WMoSe2Te2 (P3m1), neutral Te-on-Se antisite (next to 3 W), 24-atom cell by GGA-PBE → computed widest band gap in the vicinity of the Fermi level 0.684 eV, computed E_LUMO − E_HOMO 0.684 eV
W2MoS6, neutral Mo on the S site (next to 2 Mo and 1 W) in a sheet, 27-atom simulation cell by PBEsol0 (remark: doubtful) → VBM depth below vacuum 6.38 eV
TaNb2P3 (#187) by r²SCAN → electronic density of states near the Fermi level (within about 0.4 eV) 0.231 states/eV per atom
PtAu3 (C2/m), (010) surface, 5.7 Å film by GGA-PBEsol → average nearest-neighbour interatomic distance 2.723 Å, distance between the top and bottom atomic planes of the slab 4.131 Å, separation of the closest pair of atoms 2.696 Å
AgPb (Pm-3m) by r²SCAN → ρ 10.97 g/cm³, average nearest-neighbour interatomic distance 3.141 Å, mean Pb–neighbor distance (8 nearest neighbors) 3.141 Å, mean Ag–neighbor distance (8 nearest neighbors) 3.141 Å
ilmenite-type LiNbO3 (R-3), (0001) surface, 14.2 Å film by r²SCAN+rVV10 → VBM depth below vacuum 6.99 eV
In5GaAs6 (#38), neutral In vacancy (next to 6 As, 1 Ga and 1 In), 24-atom supercell, elemental reference states by revPBE (remark: doubtful: it includes the strain energy of another functional's geometry) → defect formation energy 0.41 eV
W3S5Se, neutral W vacancy (next to 4 S and 2 Se) in a sheet, 27-atom supercell, elemental reference states by PET-OMat-S+D3(BJ) (machine-learned potential) → defect formation energy 5.39 eV
BiGaO3 (R32) by GGA-PBE → formation energy -1.35 eV per atom
CoAl2(001) surface (#10), 12.7 Å thick layer by DFT-LDA (remark: doubtful: it includes the strain energy of another functional's geometry) → surface energy σ 2.01 J m-2
Ta6NbC7 (#71), Hf on the Ta site (site 3 of 3), 8.33% Hf doping by r²SCAN → electronic density of states near the Fermi level (within about 0.4 eV) 0.303 states/eV per atom
cubic boron arsenide(110) surface, 10.2 Å thick layer by DFT-LDA → VBM depth below vacuum 5.33 eV
Mg2ZnO3 (#71) by SevenNet-0 (machine-learned potential) → atomic volume 9.8 A^3/atom
Cs2PtCl3F3 (#42) by r²SCAN (remark: doubtful: two programs disagree under PBEsol) → a 9.217 Å
Al5PAs4 (Cm) by GGA-PBE → m_h* (harmonic average over directions) 0.264 m0
IGZO (#160), neutral Ga on the Zn site, 28-atom supercell, elemental reference states by PET-OMat-S (machine-learned potential) → defect formation energy -0.21 eV
tetragonal rutile tin dioxide, neutral O vacancy, 24-atom simulation cell by HSE06@PBE → computed widest band gap in the vicinity of the Fermi level 1.779 eV, computed E_LUMO − E_HOMO 1.779 eV [measured: SnO2 (P42/mnm): band gap = 3.5 eV (n-type electrode)]
TiAlN2 (P3m1), (11-20) surface, 7.9 Å film by r²SCAN → vacuum work function 3.01 eV
layered alpha-lithium aluminate, F on the O site, -0.75% (0001) biaxial strain ({111} of the parent cubic lattice), 1 out of 14 replaced by PBEsol+D3(BJ) (remark: doubtful: it includes the strain energy of another functional's geometry) → ΔE_sub 3.88 eV
cubic diamond (carbon), Si on a lattice site, substituted fraction x = 1/54 by HSE06@PBE → computed widest band gap in the vicinity of the Fermi level 4.936 eV, computed E_LUMO − E_HOMO 4.936 eV [measured: undoped C (diamond, Fd-3m): band gap = 5.6 eV (300 K)]
CsAg4Se3 (#123), Cl on the Se site (4-fold site), substituted fraction x = 1/12 by DFT-LDA → electronic density of states near the Fermi level (within about 0.4 eV) 0.309 states/eV per atom
HfZrTiN3 (#156), neutral Zr vacancy, 24-atom supercell, elemental reference states by r²SCAN → defect formation energy 2.35 eV
In6TeSe2S3 (#8), freestanding sheet, thickness 1 layer by PBE+D4 (remark: doubtful: it includes the strain energy of another functional's geometry) → formation energy -0.42 eV per atom
V3Bi2 (R-3m) by r²SCAN → formation energy 0.12 eV per atom